Calculated properties

With r²SCAN+rVV10, we obtain for Ag2SnSeS2(010) surface in Imm2 a γ_surf of 0.39 J/m^2.
Calculations on the (-111) surface of LuY15Ag16Se32 in P1 with r²SCAN yield a γ_surf of 0.56 J/m^2.
With r²SCAN, we obtain for the (201) surface plane of YPt2Si (yttrium platinum silicide) in Pnma a γ_surf of 1.48 J/m^2.
Calculations on the (11-22) surface plane of Ti-Sn compound Ti5Sn4 in P63/mcm with r²SCAN yield a γ_surf of 1.17 J/m^2.
With r²SCAN, we obtain for the (100) surface of BiPtS in P213 a γ_surf of 0.41 J/m^2.
With r²SCAN, we obtain for the (110) surface plane of PdTe5 (palladium telluride) in P2/m a γ_surf of 0.19 J/m^2.
Calculations on CsGaS2-mC16(010) surface with r²SCAN yield a γ_surf of 0.11 J/m^2.
Calculations on the (21-31) surface of BaPd3Tl2 in P6mm with r²SCAN yield a γ_surf of 0.88 J/m^2.